DFT results

Formula, Space group, Functional, Remark, Energy of mixing from Ga6P5As and Al6P5As in the C2 structure [meV/atom]
Al3Ga3P5As, P1, SCAN+rVV10, doubtful: it includes the strain energy of another functional's geometry, 3.889